Relaxed structures from a DFT study of these cases:
- tricarbonyl(trimethylenemethane)ruthenium adsorbed on a full inhibitor layer of butanoic acid (bound by nPrCOOH → C4H7O2* + ½ H2; 5.6 per nm²) on bare TiN(100)
- the reaction Ru(tmm)(CO)3 → Ru(tmm)(CO)2* + CO* (Ru(tmm)(CO)3 = tricarbonyl(trimethylenemethane)ruthenium) at a full inhibitor layer of butanoic acid (bound by nPrCOOH → C4H7O2* + ½ H2; 5.6 per nm²) on bare TiN(100)
- the reaction [C4H7O2]* + Ru(tmm)(CO)3 → [C4H7O2]Ru(tmm)(CO)2* + CO (Ru(tmm)(CO)3 = tricarbonyl(trimethylenemethane)ruthenium) at a full inhibitor layer of butanoic acid (bound by nPrCOOH → C4H7O2* + ½ H2; 5.6 per nm²) on bare TiN(100)
- tricarbonyl(trimethylenemethane)ruthenium adsorbed on a full inhibitor layer of butanoic acid (bound by nPrCOOH → C4H7O2* + ½ H2; 5.6 per nm²), less one molecule per cell, on bare TiN(100)
- the reaction Ru(tmm)(CO)3 → Ru(tmm)(CO)2* + CO* (Ru(tmm)(CO)3 = tricarbonyl(trimethylenemethane)ruthenium) at a full inhibitor layer of butanoic acid (bound by nPrCOOH → C4H7O2* + ½ H2; 5.6 per nm²), less one molecule per cell, on bare TiN(100)
- the reaction [C4H7O2]* + Ru(tmm)(CO)3 → [C4H7O2]Ru(tmm)(CO)2* + CO (Ru(tmm)(CO)3 = tricarbonyl(trimethylenemethane)ruthenium) at a full inhibitor layer of butanoic acid (bound by nPrCOOH → C4H7O2* + ½ H2; 5.6 per nm²), less one molecule per cell, on bare TiN(100)

They can include metastable forms and reference structures, such as a clean host or a free molecule. Learned potentials proposed many of the starting structures, and made any amorphous part.

A slab (C43H69N80O21RuTi80), relaxed in r2SCAN+rVV10 with the first 80 atoms held:
294
Lattice="13.3585 0 0 0 13.3585 0 0 0 30" pbc="T T F"
N 0 0 6
N 6.679 0 6
Ti 4.676 0.668 6
Ti 11.355 0.668 6
N 2.672 1.336 6
N 9.351 1.336 6
Ti 0.668 2.004 6
Ti 7.347 2.004 6
N 5.343 2.672 6
N 12.023 2.672 6
Ti 3.34 3.34 6
Ti 10.019 3.34 6
N 1.336 4.008 6
N 8.015 4.008 6
Ti 6.011 4.676 6
Ti 12.691 4.676 6
N 4.008 5.343 6
N 10.687 5.343 6
Ti 2.004 6.011 6
Ti 8.683 6.011 6
N 0 6.679 6
N 6.679 6.679 6
Ti 4.676 7.347 6
Ti 11.355 7.347 6
N 2.672 8.015 6
N 9.351 8.015 6
Ti 0.668 8.683 6
Ti 7.347 8.683 6
N 5.343 9.351 6
N 12.023 9.351 6
Ti 3.34 10.019 6
Ti 10.019 10.019 6
N 1.336 10.687 6
N 8.015 10.687 6
Ti 6.011 11.355 6
Ti 12.691 11.355 6
N 4.008 12.023 6
N 10.687 12.023 6
Ti 2.004 12.691 6
Ti 8.683 12.691 6
Ti 0 0 8.112
Ti 6.679 0 8.112
N 4.676 0.668 8.112
N 11.355 0.668 8.112
Ti 2.672 1.336 8.112
Ti 9.351 1.336 8.112
N 0.668 2.004 8.112
N 7.347 2.004 8.112
Ti 5.343 2.672 8.112
Ti 12.023 2.672 8.112
N 3.34 3.34 8.112
N 10.019 3.34 8.112
Ti 1.336 4.008 8.112
Ti 8.015 4.008 8.112
N 6.011 4.676 8.112
N 12.691 4.676 8.112
Ti 4.008 5.343 8.112
Ti 10.687 5.343 8.112
N 2.004 6.011 8.112
N 8.683 6.011 8.112
Ti 0 6.679 8.112
Ti 6.679 6.679 8.112
N 4.676 7.347 8.112
N 11.355 7.347 8.112
Ti 2.672 8.015 8.112
Ti 9.351 8.015 8.112
N 0.668 8.683 8.112
N 7.347 8.683 8.112
Ti 5.343 9.351 8.112
Ti 12.023 9.351 8.112
N 3.34 10.019 8.112
N 10.019 10.019 8.112
Ti 1.336 10.687 8.112
Ti 8.015 10.687 8.112
N 6.011 11.355 8.112
N 12.691 11.355 8.112
Ti 4.008 12.023 8.112
Ti 10.687 12.023 8.112
N 2.004 12.691 8.112
N 8.683 12.691 8.112
Ti 4.684 0.685 10.216
Ti 11.364 0.674 10.233
Ti 0.668 2.006 10.236
Ti 7.34 1.997 10.224
Ti 3.335 3.335 10.225
Ti 10.017 3.34 10.222
Ti 6.01 4.669 10.242
Ti 12.7 4.686 10.227
Ti 2.009 6.023 10.231
Ti 8.684 6.006 10.233
Ti 4.688 7.337 10.227
Ti 11.347 7.349 10.226
Ti 0.659 8.668 10.216
Ti 7.343 8.679 10.232
N 5.347 9.345 10.25
Ti 3.352 9.991 10.2
Ti 10.012 10.017 10.238
N 1.333 10.691 10.227
Ti 6.034 11.345 10.213
Ti 12.665 11.361 10.217
N 4.004 12.023 10.225
Ti 1.98 12.724 10.22
Ti 8.693 12.694 10.227
N 13.351 0.004 10.264
N 2.671 1.34 10.257
N 9.35 1.337 10.258
N 5.342 2.675 10.259
N 12.027 2.678 10.257
N 1.338 4.013 10.26
N 8.011 4.004 10.259
N 4.009 5.341 10.261
N 10.689 5.342 10.262
N -0.001 6.682 10.258
N 6.684 6.673 10.269
N 2.676 8.012 10.251
N 9.347 8.014 10.262
N 12.018 9.352 10.254
N 8.021 10.686 10.257
N 10.682 12.026 10.258
N 6.682 13.353 10.256
Ti 1.336 10.693 12.197
Ti 3.998 12.023 12.192
N 4.682 0.627 12.282
N 11.346 0.701 12.308
N 7.315 1.979 12.294
N 3.337 3.336 12.256
N 10.021 3.341 12.251
N 12.722 4.7 12.285
N 8.7 5.977 12.297
N 1.995 6.053 12.301
N 4.691 7.329 12.311
N 11.335 7.34 12.291
N 0.695 8.71 12.289
N 7.332 8.704 12.304
N 3.324 10.051 12.273
N 5.976 11.341 12.274
N 12.706 11.331 12.287
N 8.698 12.707 12.308
Ti 13.355 0 12.394
Ti 2.66 1.328 12.373
Ti 9.343 1.345 12.365
N 0.672 2.006 12.364
Ti 5.328 2.649 12.373
Ti 12.03 2.672 12.361
Ti 1.344 4.027 12.372
Ti 8 3.994 12.371
N 6.009 4.665 12.374
Ti 4.014 5.343 12.372
Ti 10.694 5.328 12.375
Ti 0.01 6.718 12.374
Ti 6.689 6.676 12.392
Ti 2.688 8.027 12.358
Ti 9.346 8.02 12.379
Ti 5.335 9.345 12.354
Ti 12.019 9.354 12.362
N 10.016 10.02 12.362
Ti 8.015 10.693 12.368
Ti 10.691 12.032 12.37
N 2.004 12.68 12.36
Ti 6.681 13.335 12.371
O 3.027 1.385 14.383
O 9.173 1.68 14.38
O 5.031 2.404 14.409
O 11.955 3.016 14.369
O 8.176 3.694 14.387
O 1.638 4.229 14.392
O 10.96 5.028 14.417
O 3.66 5.211 14.38
O 7.084 6.799 14.412
O 13.162 7.047 14.411
O 9.095 7.8 14.383
O 2.95 8.308 14.397
O 12.177 9.069 14.385
O 4.959 9.326 14.389
O 7.787 10.974 14.377
O 11.008 12.167 14.38
O 6.703 12.944 14.418
O 13.054 13.096 14.418
C 11.642 4.096 14.943
C 3.865 8.998 14.935
C 4.089 1.772 14.959
C 8.717 2.705 14.961
C 2.635 4.765 14.963
C 8.157 7.173 14.962
C 12.576 8.02 14.971
C 7.141 11.884 14.963
C 12.059 12.539 14.971
H 3.429 11.569 15.38
H 1.899 10.709 15.458
C 2.816 10.923 16.023
H 12.923 5.09 16.226
C 12.165 4.306 16.341
C 3.565 9.604 16.277
H 4.216 0.296 16.425
C 4.214 1.392 16.412
H 0.251 2.731 16.382
H 9.266 6.146 16.384
C 8.396 6.815 16.406
H 6.799 9.544 16.43
H 10.75 10.656 16.432
C 6.841 11.683 16.429
C 12.16 12.257 16.449
C 8.858 2.788 16.46
C 2.582 4.859 16.466
H 6.909 5.296 16.497
C 12.353 7.932 16.457
H 10.199 1.133 16.613
H 6.323 1.58 16.582
H 13.065 11.65 16.579
H 5.758 11.813 16.55
H 9.579 3.592 16.652
H 1.613 5.297 16.725
H 3.718 6.655 16.7
H 11.918 6.953 16.665
H 4.669 5.201 16.769
H 1.07 7.463 16.778
H 11.633 8.695 16.754
H 4.494 9.797 16.817
H 8.365 10.225 16.796
H 8.54 0.735 16.948
H 3.284 1.677 16.918
H 7.911 3.151 16.867
H 2.542 3.833 16.851
H 8.731 7.719 16.927
H 2.941 8.933 16.867
H 10.071 12.176 16.943
H 12.038 2.26 16.973
C 12.769 3.073 16.993
H 11.373 4.747 16.958
C 7.295 10.345 16.988
C 10.956 11.542 17.039
H 7.292 12.515 16.982
H 12.373 13.202 16.963
C 9.304 1.498 17.121
C 5.44 1.921 17.126
H 5.452 3.015 17.079
C 3.723 5.635 17.095
C 7.224 6.151 17.102
H 6.372 6.839 17.113
H 0.648 9.127 17.127
H 1.963 12.601 17.093
C 0.301 8.093 17.236
C 2.471 11.658 17.306
H 1.815 11.055 17.941
H 3.372 11.882 17.886
C 13.208 3.34 18.427
H 0.607 4.127 18.474
H 8.423 5.031 18.523
C 7.567 5.713 18.518
C 7.005 10.229 18.478
C 11.185 11.163 18.495
H 5.524 0.356 18.624
C 5.484 1.448 18.572
C 9.56 1.665 18.611
C 3.632 5.651 18.614
H 12.065 10.52 18.597
C 0.136 7.746 18.709
H 5.938 10.353 18.685
H 10.366 2.382 18.792
H 13.226 6.692 18.829
H 0.272 2.445 18.887
H 2.682 6.076 18.95
H 7.304 9.254 18.87
H 10.33 10.624 18.91
H 12.366 3.666 19.046
H 3.702 4.638 19.022
H 6.729 5.197 18.991
H 7.542 10.997 19.042
H 9.848 0.719 19.074
H 4.591 1.769 19.117
H 6.356 1.84 19.101
H 8.672 2.034 19.129
H 4.433 6.248 19.055
H 7.829 6.568 19.148
H 11.358 12.047 19.114
H 12.702 8.34 19.17
H 1.057 7.924 19.266
O 3.517 9.171 19.582
O 1.62 0.118 19.848
C 3.326 10.031 20.314
C 2.151 12.683 20.478
H 5.852 11.717 20.967
H 5.096 0.029 21.085
C 5.112 12.36 21.427
Ru 3.074 11.429 21.592
C 1.517 10.679 22.412
H 5.306 9.998 22.655
C 4.675 12.071 22.757
H 3.542 0.556 22.922
O 0.602 10.234 22.934
C 4.578 10.68 23.075
C 3.589 12.875 23.225
H 4.149 10.392 24.027
H 3.137 12.637 24.179

A slab (C43H69N80O21RuTi80), relaxed in r2SCAN+rVV10 with the first 80 atoms held:
294
Lattice="13.3585 0 0 0 13.3585 0 0 0 30" pbc="T T F"
N 0 0 6
N 6.679 0 6
Ti 4.676 0.668 6
Ti 11.355 0.668 6
N 2.672 1.336 6
N 9.351 1.336 6
Ti 0.668 2.004 6
Ti 7.347 2.004 6
N 5.343 2.672 6
N 12.023 2.672 6
Ti 3.34 3.34 6
Ti 10.019 3.34 6
N 1.336 4.008 6
N 8.015 4.008 6
Ti 6.011 4.676 6
Ti 12.691 4.676 6
N 4.008 5.343 6
N 10.687 5.343 6
Ti 2.004 6.011 6
Ti 8.683 6.011 6
N 0 6.679 6
N 6.679 6.679 6
Ti 4.676 7.347 6
Ti 11.355 7.347 6
N 2.672 8.015 6
N 9.351 8.015 6
Ti 0.668 8.683 6
Ti 7.347 8.683 6
N 5.343 9.351 6
N 12.023 9.351 6
Ti 3.34 10.019 6
Ti 10.019 10.019 6
N 1.336 10.687 6
N 8.015 10.687 6
Ti 6.011 11.355 6
Ti 12.691 11.355 6
N 4.008 12.023 6
N 10.687 12.023 6
Ti 2.004 12.691 6
Ti 8.683 12.691 6
Ti 0 0 8.112
Ti 6.679 0 8.112
N 4.676 0.668 8.112
N 11.355 0.668 8.112
Ti 2.672 1.336 8.112
Ti 9.351 1.336 8.112
N 0.668 2.004 8.112
N 7.347 2.004 8.112
Ti 5.343 2.672 8.112
Ti 12.023 2.672 8.112
N 3.34 3.34 8.112
N 10.019 3.34 8.112
Ti 1.336 4.008 8.112
Ti 8.015 4.008 8.112
N 6.011 4.676 8.112
N 12.691 4.676 8.112
Ti 4.008 5.343 8.112
Ti 10.687 5.343 8.112
N 2.004 6.011 8.112
N 8.683 6.011 8.112
Ti 0 6.679 8.112
Ti 6.679 6.679 8.112
N 4.676 7.347 8.112
N 11.355 7.347 8.112
Ti 2.672 8.015 8.112
Ti 9.351 8.015 8.112
N 0.668 8.683 8.112
N 7.347 8.683 8.112
Ti 5.343 9.351 8.112
Ti 12.023 9.351 8.112
N 3.34 10.019 8.112
N 10.019 10.019 8.112
Ti 1.336 10.687 8.112
Ti 8.015 10.687 8.112
N 6.011 11.355 8.112
N 12.691 11.355 8.112
Ti 4.008 12.023 8.112
Ti 10.687 12.023 8.112
N 2.004 12.691 8.112
N 8.683 12.691 8.112
Ti 4.681 0.686 10.218
Ti 11.361 0.671 10.225
Ti 0.671 2.005 10.23
Ti 7.338 1.996 10.226
Ti 3.338 3.342 10.225
Ti 10.015 3.341 10.219
Ti 6.008 4.666 10.245
Ti 12.698 4.684 10.224
Ti 2.005 6.028 10.234
Ti 8.683 6.005 10.233
Ti 4.687 7.338 10.228
Ti 11.353 7.348 10.229
Ti 0.671 8.695 10.242
Ti 7.35 8.675 10.225
N 5.344 9.345 10.243
Ti 3.323 10.002 10.222
Ti 10.016 10.018 10.232
N 1.333 10.69 10.202
N 8.022 10.684 10.248
Ti 6.031 11.342 10.209
Ti 12.695 11.352 10.241
N 4.004 12.023 10.229
Ti 1.972 12.695 10.244
Ti 8.687 12.696 10.22
N 13.351 0.003 10.267
N 2.67 1.337 10.255
N 9.349 1.337 10.254
N 5.341 2.674 10.263
N 12.026 2.676 10.253
N 1.338 4.014 10.255
N 8.01 4.003 10.26
N 4.008 5.343 10.264
N 10.689 5.343 10.26
N 0.001 6.688 10.264
N 6.682 6.671 10.267
N 2.676 8.014 10.259
N 9.352 8.012 10.262
N 12.022 9.353 10.261
N 10.687 12.024 10.253
N 6.679 13.352 10.258
N 10.018 3.34 12.247
Ti 4.008 12.027 12.198
N 4.685 0.627 12.287
N 11.341 0.702 12.297
N 7.314 1.976 12.294
N 3.339 3.339 12.254
N 12.719 4.698 12.282
N 8.697 5.975 12.297
N 1.994 6.053 12.305
N 4.694 7.327 12.311
N 11.336 7.338 12.294
N 0.691 8.689 12.303
N 7.338 8.698 12.292
Ti 5.333 9.355 12.347
N 3.352 10.04 12.279
Ti 1.343 10.7 12.294
N 5.982 11.339 12.274
N 12.684 11.343 12.296
N 2.01 12.714 12.349
N 8.698 12.706 12.295
Ti 13.344 0.009 12.4
Ti 2.656 1.329 12.374
Ti 9.342 1.344 12.361
N 0.67 2.01 12.356
Ti 5.327 2.643 12.385
Ti 12.026 2.671 12.355
Ti 1.334 4.029 12.361
Ti 8 3.994 12.372
N 6.007 4.662 12.377
Ti 4.01 5.338 12.378
Ti 10.698 5.323 12.37
Ti 0.016 6.728 12.392
Ti 6.686 6.675 12.388
Ti 2.699 8.029 12.372
Ti 9.343 8.013 12.379
Ti 12.016 9.356 12.374
N 10.016 10.018 12.354
Ti 8.023 10.684 12.351
Ti 10.693 12.033 12.368
Ti 6.685 13.326 12.376
O 7.835 10.945 14.343
O 3.015 1.396 14.375
O 9.166 1.67 14.373
O 5.043 2.357 14.439
O 11.945 3.002 14.356
O 8.17 3.684 14.385
O 1.616 4.207 14.366
O 10.948 5.012 14.414
O 3.65 5.169 14.398
O 7.063 6.784 14.421
O 13.125 7.044 14.449
O 9.077 7.781 14.382
O 3.041 8.228 14.425
O 12.132 9.058 14.387
O 5.033 9.277 14.378
C 1.527 10.849 14.449
O 10.978 12.198 14.371
O 6.732 12.9 14.428
O 13.007 13.16 14.421
C 11.623 4.074 14.939
C 4.091 1.718 14.967
C 8.697 2.687 14.958
C 2.635 4.674 14.959
C 8.147 7.141 14.962
C 12.444 7.976 14.971
C 4.041 8.764 14.977
C 7.184 11.836 14.952
C 12.013 12.6 14.975
O 1.748 11.007 15.554
C 12.123 4.262 16.347
H 12.9 5.032 16.256
H 9.248 6.01 16.293
H 11.291 6.859 16.281
H 6.938 9.445 16.28
H 10.748 10.698 16.345
H 3.947 0.181 16.373
C 4.19 1.25 16.398
H 0.146 2.628 16.383
C 8.43 6.738 16.385
C 11.887 7.772 16.357
C 6.899 11.576 16.41
H 6.308 1.061 16.471
C 8.804 2.752 16.459
C 2.602 4.605 16.461
C 4.099 8.825 16.483
H 5.815 11.68 16.543
C 12.084 12.354 16.46
H 10.125 1.083 16.622
H 6.877 5.287 16.597
H 11.202 8.594 16.571
H 13.03 11.835 16.645
H 2.213 3.616 16.723
H 9.523 3.551 16.677
H 4.694 4.256 16.701
H 8.466 10.152 16.734
H 7.847 3.113 16.846
H 1.826 5.308 16.792
H 2.578 7.363 16.846
H 4.973 8.233 16.777
H 4.344 9.858 16.754
H 8.459 0.703 16.942
H 8.86 7.602 16.902
H 2.021 9.011 16.95
C 7.389 10.223 16.901
H 9.999 12.151 16.947
H 3.356 1.697 16.953
H 11.921 2.227 16.985
C 12.685 3.009 16.997
H 11.329 4.712 16.952
H 4.234 5.908 16.959
C 10.913 11.553 17.006
H 7.338 12.389 16.999
H 12.197 13.322 16.962
C 5.515 1.475 17.098
C 9.229 1.457 17.122
H 5.716 2.546 17.181
C 3.921 4.88 17.155
C 7.286 6.126 17.166
H 0.304 6.892 17.199
C 2.854 8.356 17.204
H 6.473 6.853 17.261
C 12.901 7.622 17.485
H 0.064 8.573 17.633
O 1.91 12.696 18.331
C 13.141 3.263 18.428
C 7.059 10.002 18.369
C 11.162 11.086 18.431
H 5.302 13.126 18.421
C 5.523 0.837 18.482
H 0.545 4.045 18.47
H 8.561 4.954 18.475
C 7.75 5.683 18.548
H 5.979 10.045 18.539
H 12.043 10.442 18.477
C 9.473 1.62 18.614
C 3.819 4.618 18.65
H 11.709 6.247 18.663
C 3.049 8.327 18.71
H 7.412 9.028 18.718
H 10.298 2.313 18.803
H 3.558 3.574 18.846
C 12.224 7.203 18.783
H 10.316 10.516 18.825
H 0.205 2.361 18.875
H 6.491 0.948 18.974
H 3.872 7.675 19.014
H 3.402 9.35 19.028
H 7.518 10.768 19.001
C 2.115 11.798 19.021
H 9.726 0.668 19.084
H 4.764 1.288 19.128
H 8.59 2.02 19.12
H 12.31 3.591 19.059
H 3.04 5.236 19.108
H 6.944 5.221 19.121
H 8.127 6.53 19.128
H 11.485 7.945 19.095
H 11.341 11.926 19.109
H 4.757 4.828 19.166
H 2.153 8.004 19.237
H 12.943 7.095 19.598
Ru 2.444 10.476 20.334
C 0.645 9.978 20.607
H 4.821 12.076 20.638
H 5.291 10.299 20.697
O 12.923 9.74 20.922
C 4.552 11.063 20.909
H 2.767 12.837 21.739
H 3.913 8.701 22.024
C 3.636 10.851 21.977
C 2.552 11.809 22.006
C 3.217 9.511 22.215
H 1.761 11.673 22.734
H 2.457 9.323 22.963
